First-principles data

- gas-phase abstraction Rh(Me-amd)(CO)2 + H → Rh(CH3NC(CH3)NCH2)(CO)2 + H2, Me-amd: N,N'-dimethylacetamidinate: ωB97X-D3(BJ) r(C–H) of the reacting bond in the first reactant 1.10 Å, Mayer bond index for the C-H bond that reacts in the first reactant 0.96, Hirshfeld stockholder charge of the first reactant's rhodium atom 0.22 e, Hirshfeld (stockholder) charge on the carbon atom at the site of reaction in the first reactant -0.07 e
- the gas-phase abstraction SiH(CH3)3 + H → SiH(CH2)(CH3)2 + H2: ωB97X-D3(BJ) r(C–H) of the reacting bond in the first reactant 1.10 Å, Mayer bond index for the C-H bond that reacts in the first reactant 0.93, Hirshfeld (stockholder) charge on the carbon atom at the site of reaction in the first reactant -0.24 e
- the transition state of the gas-phase abstraction Ir(EtCp)(chd) + OH → Ir(cyclo[C(CHCH3)CHCHCHCH])(chd) + H2O, doublet path; chd: 1,3-cyclohexadiene: ωB97X-D3(BJ) breaking C–H bond length 1.18 Å, order of the breaking carbon-hydrogen bond from Mayer analysis 0.74, r_O–H (forming bond) 1.42 Å, Mayer bond order (MBO) of the O–H bond being formed 0.29
- gas-phase abstraction Ru(cymene)(chd) + OH → Ru(cyclo[C(CH(CH3)2)CHCHC(CH2)CHCH])(chd) + H2O, chd: 1,3-cyclohexadiene, cymene: p-cymene: ωB97X-D3(BJ) r(C–H) of the reacting bond in the first reactant 1.10 Å, Mayer bond index for the C-H bond that reacts in the first reactant 0.96, Hirshfeld stockholder charge of the first reactant's ruthenium atom 0.32 e, Hirshfeld (stockholder) charge on the carbon atom at the site of reaction in the first reactant -0.11 e
- the transition state of the gas-phase abstraction Pt(MeCp)(CH3)3 + H → Pt(MeCp)(CH2)(CH3)2 + H2, doublet path: ωB97X-D3(BJ) breaking C–H bond length 1.36 Å, order of the breaking carbon-hydrogen bond from Mayer analysis 0.49, forming H–H bond length 0.95 Å, Mayer bond order of the forming H-H bond 0.46
- the gas-phase abstraction Cu(iPr-amd) + H → Cu(CH3CH(CH3)NC(CH2)NCH(CH3)CH3) + H2, iPr-amd: N,N'-diisopropylacetamidinate: ωB97X-D3(BJ) r(C–H) of the reacting bond in the first reactant 1.10 Å, Mayer bond index for the C-H bond that reacts in the first reactant 0.94, Hirshfeld stockholder charge of the first reactant's copper atom 0.36 e, Hirshfeld (stockholder) charge on the carbon atom at the site of reaction in the first reactant -0.11 e
- transition state of the gas-phase abstraction Pt(CH3)2(cod) + CH3 → Pt(cyclo[CH2CH2CHCHCH2CHCHCH])(CH3)2 + CH4, doublet path; cod: 1,5-cyclooctadiene: ωB97X-D3(BJ) breaking C–H bond length 1.28 Å, order of the breaking carbon-hydrogen bond from Mayer analysis 0.56, r_C–H (forming bond) 1.44 Å, Mayer bond order (MBO) of the C–H bond being formed 0.48
- gaseous CH3NCO: PBE0-D3(BJ) carbon-hydrogen bond length 1.09 Å, smallest C-N internuclear separation 1.190 Å, longest C-N bond length 1.43 Å, carbon-oxygen bond length 1.17 Å
- intermediate of the gas-phase oxidative addition Rh(acac)(CO) + CH4 → RhH(acac)(CH3)(CO), singlet, with both the old and the new bonds; acac: acetylacetonate: ωB97X-D3(BJ) interatomic distance R(C-H) for the bond cleaved during the reaction 1.14 Å, MBO(C–H) for the bond broken during the reaction 0.82, d(Rh–C) for the bond formed by the reaction 2.40 Å, Rh-C Mayer bond order (bond formed by the reaction) 0.28, d(Rh–H) for the bond formed by the reaction 1.88 Å, Rh-H Mayer bond order (bond formed by the reaction) 0.21
- gas-phase transition structure for abstraction by H from Al(CH3)2Cl, forming Al(CH2)(CH3)Cl and H2, doublet reaction channel: ωB97X-D3(BJ) breaking C–H bond length 1.34 Å, order of the breaking carbon-hydrogen bond from Mayer analysis 0.48, forming H–H bond length 0.96 Å, Mayer bond order of the forming H-H bond 0.47
- the gas-phase abstraction Ru(cymene)(tmm) + H → Ru(cyclo[C(CH(CH3)2)CHCHC(CH2)CHCH])(tmm) + H2, cymene: p-cymene, tmm: trimethylenemethane: ωB97X-D3(BJ) r(C–H) of the reacting bond in the first reactant 1.10 Å, Mayer bond index for the C-H bond that reacts in the first reactant 0.96, Hirshfeld stockholder charge of the first reactant's ruthenium atom 0.34 e, Hirshfeld (stockholder) charge on the carbon atom at the site of reaction in the first reactant -0.10 e
- transition state of the gas-phase abstraction Ru(C6H6)(chd) + Cl → Ru(cyclo[CH2CHCHCHCHCH])(C6H6) + HCl, doublet path; chd: 1,3-cyclohexadiene: ωB97X-D3(BJ) breaking C–H bond length 1.35 Å, order of the breaking carbon-hydrogen bond from Mayer analysis 0.47, r_Cl–H (forming bond) 1.60 Å, Mayer bond order (MBO) of the Cl–H bond being formed 0.48